DFT results

* α-quartz SiO2, C_Si-F_O complex, charge -1: r²SCAN Bader charge of O (one atom 2.8 Å from the defect's centre) -1.61 e, Bader charge of Si (one atom 2.9 Å from the defect's centre) 3.23 e, Bader charge of O (one atom 3.1 Å from the defect's centre) -1.61 e, Bader charge of O (one atom 3.4 Å from the defect's centre) -1.61 e, Bader charge of O (one atom 3.5 Å from the defect's centre) -1.61 e, Bader charge of Si (one atom 3.5 Å from the defect's centre) 3.24 e